Simulation summary

single N adatom on 1L-MoS2 by transition-state theory on rev-vdW-DF2 with r2SCAN+rVV10's prefactor (remark: the same calculation in r2SCAN+rVV10 missed its lab check on barriers; the adatom is metastable, as it's lower once it enters or rearranges the surface) => surface-diffusion hop rate per path, lowest-barrier direction, 25 °C 0.00017 s⁻¹, surface-diffusion hop rate per path, lowest-barrier direction, 100 °C 0.32 s⁻¹, surface-diffusion hop rate per path, lowest-barrier direction, 250 °C 1800 s⁻¹, surface-diffusion hop rate per path, lowest-barrier direction, 400 °C 220000 s⁻¹
isolated Ru adatom on a monolayer of W grown pseudomorphically on Ru(0001) by transition-state theory on r2SCAN+rVV10 (remark: not checked against measurements; the added element's arrangement is assumed) => surface-diffusion hop rate per path, lowest-barrier direction, 25 °C 850000 s⁻¹, surface-diffusion hop rate per path, lowest-barrier direction, 100 °C 1.8e+07 s⁻¹, surface-diffusion hop rate per path, lowest-barrier direction, 250 °C 5.6e+08 s⁻¹, surface-diffusion hop rate per path, lowest-barrier direction, 400 °C 3.9e+09 s⁻¹
a single Cu adatom on Nb(110) by transition-state theory on r2SCAN+rVV10 (remark: this method missed its lab check on barriers) => surface-diffusion hop rate per path, lowest-barrier direction, 25 °C 5.2e+07 s⁻¹, surface-diffusion hop rate per path, lowest-barrier direction, 100 °C 3.9e+08 s⁻¹, surface-diffusion hop rate per path, lowest-barrier direction, 250 °C 3.8e+09 s⁻¹, surface-diffusion hop rate per path, lowest-barrier direction, 400 °C 1.3e+10 s⁻¹
Ni monomer on bare TiN(100) by transition-state theory on r2SCAN+rVV10 (remark: this method missed its lab check on barriers) => surface-diffusion hop rate per path, lowest-barrier direction, 25 °C 17000 s⁻¹, surface-diffusion hop rate per path, lowest-barrier direction, 100 °C 640000 s⁻¹, surface-diffusion hop rate per path, lowest-barrier direction, 250 °C 4.2e+07 s⁻¹, surface-diffusion hop rate per path, lowest-barrier direction, 400 °C 4.2e+08 s⁻¹
a single Rh adatom on bare InAs(110) by transition-state theory on HSE06//r2SCAN+rVV10 with r2SCAN+rVV10's prefactor (remark: the same calculation in r2SCAN+rVV10 missed its lab check on barriers; the adatom is metastable, as it's lower once it enters or rearranges the surface; it lies within the top layers, so is no ordinary adatom) => surface-diffusion hop rate per path, lowest-barrier direction, 25 °C 7500 s⁻¹, surface-diffusion hop rate per path, lowest-barrier direction, 100 °C 370000 s⁻¹, surface-diffusion hop rate per path, lowest-barrier direction, 250 °C 3.1e+07 s⁻¹, surface-diffusion hop rate per path, lowest-barrier direction, 400 °C 3.6e+08 s⁻¹
single Mn adatom on the W(110) surface by transition-state theory on PBEsol with r2SCAN+rVV10's prefactor (remark: the same calculation in r2SCAN+rVV10 missed its lab check on barriers) => surface-diffusion hop rate per path, lowest-barrier direction, 25 °C 220000 s⁻¹, surface-diffusion hop rate per path, lowest-barrier direction, 100 °C 5.7e+06 s⁻¹, surface-diffusion hop rate per path, lowest-barrier direction, 250 °C 2.4e+08 s⁻¹, surface-diffusion hop rate per path, lowest-barrier direction, 400 °C 1.9e+09 s⁻¹
a single Cu adatom on one layer of pseudomorphic Ir on Cu(111) by transition-state theory on r2SCAN+rVV10 (remark: not checked against measurements; a lower route may have been missed; probably depends on the cell's size; the program warned about an electronic state; the added element's arrangement is assumed; the prefactor is assumed, and may be tenfold off) => surface-diffusion hop rate per path, lowest-barrier direction, 25 °C 1.4e+07 s⁻¹, surface-diffusion hop rate per path, lowest-barrier direction, 100 °C 2.3e+08 s⁻¹, surface-diffusion hop rate per path, lowest-barrier direction, 250 °C 6.5e+09 s⁻¹, surface-diffusion hop rate per path, lowest-barrier direction, 400 °C 4.4e+10 s⁻¹
single Rh adatom on bare wurtzite ZnO(10-10) by transition-state theory on HSE06//r2SCAN+rVV10 with r2SCAN+rVV10's prefactor (remark: the same calculation in r2SCAN+rVV10 missed its lab check on barriers) => surface-diffusion hop rate per path, lowest-barrier direction, 25 °C 1.1e+10 s⁻¹, surface-diffusion hop rate per path, lowest-barrier direction, 100 °C 3e+10 s⁻¹